Task: estimate the GGA-PBEsol result for B19 VPt (Pmma) (ε = +4.5% along [001], all other strain components zero).
Answer: density of states N(E) averaged over approximately E<sub>F</sub> ± 0.2 eV 1.054 states/eV per atom, mean magnitude of the group velocity on the Fermi surface 3.009 10⁵ m/s, strain-induced change in total energy 34.16 meV atom⁻¹ and uniaxial stress σ (positive in tension) 16.48 GPa

Task: estimate the PET-OMat-S (machine-learned potential) result for Ta<sub>2</sub>CrFe (Fm-3m) (+3% biaxial strain parallel to (001)).
Answer: volume 15.1 Å³ per atom